Computed values

yttrium boride (YB₂) (P6/mmm), keeping the ScB₂ lattice; GGA-PBEsol; ρλ perpendicular to the c-axis 7.716 10⁻¹⁶ Ω m²; bulk resistivity × MFP, c direction 9.783 10⁻¹⁶ Ω m²
hcp Li; GGA-PBEsol; ρλ perpendicular to the c-axis 9.501 10⁻¹⁶ Ω m²; bulk resistivity × MFP, c direction 10.01 10⁻¹⁶ Ω m²
rock-salt ZrN (Fm-3m), (001) biaxial strain, ε = -1%; r²SCAN; ρλ perpendicular to the c-axis 6.530 10⁻¹⁶ Ω m²; bulk resistivity × MFP, c direction 6.704 10⁻¹⁶ Ω m²; energy relative to the unstrained structure 4.788 meV atom⁻¹; mean biaxial stress (tension positive) -6.601 GPa
β1-ZnNi; r²SCAN; ρλ perpendicular to the c-axis 13.81 10⁻¹⁶ Ω m²; bulk resistivity × MFP, c direction 6.343 10⁻¹⁶ Ω m²
intermetallic RuMo (R-3m); r²SCAN; ρλ perpendicular to the c-axis 4.181 10⁻¹⁶ Ω m²; bulk resistivity × MFP, c direction 6.277 10⁻¹⁶ Ω m²
NbHf₂C₂N (P3m1); r²SCAN; ρλ perpendicular to the c-axis 13.32 10⁻¹⁶ Ω m²; bulk resistivity × MFP, c direction 25.34 10⁻¹⁶ Ω m²; Voigt-Reuss-Hill Poisson ratio ν_VRH 0.215; longitudinal wave velocity of the polycrystalline aggregate 6.773 km s⁻¹; polycrystalline shear wave velocity 4.083 km s⁻¹; Debye temperature from elastic wave velocities 589.7 K
TaWMo (P3m1); GGA-PBEsol; ρλ perpendicular to the c-axis 8.693 10⁻¹⁶ Ω m²; bulk resistivity × MFP, c direction 7.787 10⁻¹⁶ Ω m²
intermetallic TaRu₂Al (P4/mmm); GGA-PBEsol; ρλ perpendicular to the c-axis 55.13 10⁻¹⁶ Ω m²; bulk resistivity × MFP, c direction 25.12 10⁻¹⁶ Ω m²; Voigt-Reuss-Hill Poisson ratio ν_VRH 0.274; longitudinal wave velocity of the polycrystalline aggregate 6.080 km s⁻¹; polycrystalline shear wave velocity 3.390 km s⁻¹; Debye temperature from elastic wave velocities 462.6 K